| compound | space group | theory | total magnetic moment per atom [μB per atom] |
|---|---|---|---|
| hexagonal PdMnSi | P-62m, No. 189 | PBE | 0.85 |